compound, space group, functional, result
As2Ga3Sb, Cmc2_1, r2SCAN, "lowest Γ-point phonon frequency excluding acoustic modes (imaginary reported as negative) 44.36 cm⁻¹; lattice thermal conductivity (κxx + κyy + κzz)/3 at 300 K 19.74 W/mK; κl,avg (300 K, no isotope scattering) 20.10 W/mK"
PtLi2In, P4/mmm, LDA, electronic DOS in a window of about ±0.2 eV centered on the Fermi energy 0.350 states/eV per atom; average Fermi velocity 8.003 10⁵ m/s
Ta5W, P2/m, HSEsol+SOC, cell volume per atom 17.3 Å^3/atom
SrCP2, R-3m, r2SCAN, lowest Γ-point phonon frequency excluding acoustic modes (imaginary reported as negative) 102.8 cm⁻¹